DFT results

Formula	System	Method	Remark	Shortest bond from adsorbate N to surface Ti [Å]
N₂O + bare TiN(111) (Ti-terminated) system	adsorbed as the whole molecule, 1.08 per square nanometre	rev-vdW-DF2	may include a change of the slab's magnetic state; at best metastable, as a reacted form is lower in r2SCAN+rVV10	2.04